DFT-PBE run on InGaO3 in R32, neutral In-on-Ga antisite, 40-atom cell finished: theoretical largest eigenvalue gap in the neighborhood of the Fermi level = 1.524 eV, theoretical E_gap (HOMO-LUMO) = 1.524 eV [lab value: undoped InGaO3 (β-Ga2O3 type, C2/m): band gap 3.3 eV (approximate)]
rev-vdW-DF2 run on ordered W₀.₅Mo₀.₅Se₀.₇₅Te₁.₂₅ in P3m1, Sb dopant on a Te site (site 4 of 5), 1 in 15 finished: theoretical largest eigenvalue gap in the neighborhood of the Fermi level = 0.246 eV, theoretical E_gap (HOMO-LUMO) = 0.000 eV
r2SCAN0 run on ordered KBr₀.₇₅Cl₀.₂₅ in Im3̄m finished: theoretical largest eigenvalue gap in the neighborhood of the Fermi level = 6.653 eV, theoretical E_gap (HOMO-LUMO) = 6.653 eV
HSE06+D4 run on NiAs-type BaO, neutral O vacancy, 36-atom cell finished: theoretical largest eigenvalue gap in the neighborhood of the Fermi level = 3.118 eV, theoretical E_gap (HOMO-LUMO) = 0.715 eV [lab value: undoped BaO (rocksalt, Fm-3m): band gap 4.0 eV]